vdW-DF-C09 gives ZrTaNbMoS8 (Pmm2) (remark: doubtful: it includes the strain energy of another functional's geometry) an energy of mixing from ZrTa2MoS8 and ZrNb2MoS8 in the Pmm2 structure of 1.912 meV/atom.